Simulation summary

Ba3 O5 Si1 (I4/mcm, no. 140)
functional: DFT-r2SCAN
ρ: 5.75 g/cm³
decomposition energy (negative if stable): -5 meV/atom
cohesive energy (E_coh): 5.93 eV atom⁻¹

In2 La5 (Ibam, no. 72)
functional: r2SCAN+rVV10
remark: the magnetic order is undecided
total magnetic moment per atom: 0.04 μB/atom

Eu1 Gd2 Te4 (P2/m, no. 10), temperature: 300
functional: Boltzmann equation in PET-OMat, on a structure that the potential relaxed and DFT didn't
remark: without scattering by electrons or spins
BTE-calculated LTC along the b axis at room temperature using a machine-learning force field (MLFF): 2.83 W m-1 K-1
lattice thermal conductivity along [001] at room temperature obtained by solving the BTE with MLIP force constants: 2.06 W m-1 K-1

α-Li3BN2
functional: DFT-r2SCAN
total magnetic moment per atom: 0.00 μB/atom

Ba5 O2 Sb2 (Cc, no. 9)
functional: DD-r2SCANH with spin-orbit coupling
calculated bandgap energy: 1.79 eV

Ge2 Mg1 Pt7 (I4/mmm, no. 139)
functional: DFT-r2SCAN
heat of formation: -0.51 eV atom⁻¹

As1 S2 Sc3 (Immm, no. 71)
functional: DFT-r2SCAN
r2SCAN London penetration depth λ_L in the clean limit, including any SOC correction: 44 nm
ξ_clean (r²SCAN, incl. spin-orbit coupling correction, if any): 1039 nm
λ⟨ω²⟩ (r2SCAN, with any SOC correction): 242 meV²
ω_log (r2SCAN, with any SOC correction): 21.4 meV

Al1 Ni3 O6 (P-3m1, no. 164)
functional: r2SCAN+U
remark: the magnetic order is undecided
max. atomic moment: 1.67 μ_B
saturation magnetisation μ_0M_s: 0.35 T
abs(P(E_F)): 100 %
lowest energy among non-FM spin configurations, referenced to FM: 6 meV per magnetic atom

MgCdSe2 (P-4m2)
functional: DFT-r2SCAN
ρ: 4.46 g/cm³
decomposition energy (negative if stable): 4 meV/atom
cohesive energy (E_coh): 3.08 eV atom⁻¹

Hf3 O1 (R-3c, no. 167)
functional: DFT-r2SCAN
total magnetic moment per atom: 0.00 μB/atom

Ca3 In1 Mg2 (P-3m1, no. 164)
functional: DFT-r2SCAN
spectral width of the hyperbolic region: 0.00 eV
C* (CIE L*C*h): 1
CIE L*: 83
CIELAB a*: -1
colour coordinate b*: 0.0
plasma energy (minimum over polarisation directions): 3.86 eV

Al1 Cu1 S2 (R-3m, no. 166)
functional: DFT-HSE06
heat of formation: -0.88 eV atom⁻¹

Ni1 Sc2 (Fd-3m, no. 227)
functional: DFT-r2SCAN
total magnetic moment per atom: 0.00 μB/atom

Ag2 Pd6 S1 (Fm-3m, no. 225)
functional: DFT-r2SCAN
λ⟨ω²⟩ (r2SCAN, with any SOC correction): 65 meV²
ω_log (r2SCAN, with any SOC correction): 9.5 meV

Cd2 Cu1 Ga1 Te4 (I-4, no. 82)
functional: DFT-HSE06
calculated bandgap energy: 1.31 eV

Mg3SbN (Pm-3m), carriers: holes
functional: a thermal average over PBEsol's bands (fitted to HSE06's, with spin-orbit coupling)
valence-band conductivity effective mass based on HSE06 bands: 0.349 m0

In2 Sb2 Te5 (P-3m1, no. 164)
functional: r2SCAN+rVV10
cell volume per atom: 31.5 Å^3/atom

VCr8 (I4/mmm), (310) surface
functional: DFT-r2SCAN
surface energy: 2.69 J/m^2

beta-NiC2O4
functional: r2SCAN+U
remark: without scattering by spins
a-axis lattice thermal conductivity κ_lat at room temperature (r2SCAN+U, phonon BTE): 13.01 W m-1 K-1
lattice contribution to the thermal conductivity along b at room temperature (Peierls–Boltzmann equation, r2SCAN with a Hubbard U correction): 5.07 W m-1 K-1
lattice thermal conductivity along the c axis at room temperature (BTE, r2SCAN+U): 6.95 W m-1 K-1
largest eigenvalue of κ_lat (r2SCAN+U, phonon BTE, T = 300 K): 13.15 W m-1 K-1
r2SCAN+U BTE mean phonon thermal conductivity at room temperature neglecting phonon-isotope scattering: 8.13 W m-1 K-1

MgBeSn2P4 (I-4), temperature: 900, carriers: electrons, doping: 19
functional: AMSET, without screening, in r2SCAN with spin-orbit coupling
thermoelectric power from AMSET for 10¹⁹ electrons/cm³ at 900 K: -483 uV/K

Cs2 Se4 Zn1 Zr1 (012) surface (Fddd, no. 70)
functional: r2SCAN+rVV10
surface energy: 0.24 J/m^2

Ni1 O6 Si2 Zn1 (C2/c, no. 15)
functional: harmonic phonons (r2SCAN+U, with PBEsol+U's Born charges)
lowest ω_opt(Γ) (r2SCAN+U, < 0 if imaginary): 112 cm^-1
r2SCAN+U maximum zone-center phonon frequency without the nonanalytic correction: 1066 cm^-1
minimum phonon frequency over cell-doubling q-points calculated with r2SCAN+U (negative values indicate imaginary modes): 40 cm^-1
largest imaginary phonon frequency (r2SCAN+U, reported as negative, 0 if none): 0 cm^-1
highest lattice vibrational frequency from r2SCAN with a Hubbard U correction: 1120 cm^-1
r²SCAN+U mean phonon frequency ⟨ω⟩: 471 cm^-1

Ca3Pd2Ga2 (Pbcm), (111) surface
functional: DFT-PBEsol
work function φ: 2.94 eV

delafossite LuAgO2 (R-3m)
functional: Boltzmann equation in r2SCAN
off-diagonal fraction κ_OD/κ_L at room temperature (BTE, r2SCAN): 0.82 %
κ_L,max/κ_L,min at room temperature (r2SCAN, BTE): 1.25
minimum over directions of the lattice thermal conductivity κ_l at room temperature from r2SCAN Boltzmann transport: 11.65 W m-1 K-1
r2SCAN Boltzmann-equation mean phonon linewidth relative to frequency at room temperature: 2.14 %
κ_l,avg at room temperature (r²SCAN): 12.6 W m-1 K-1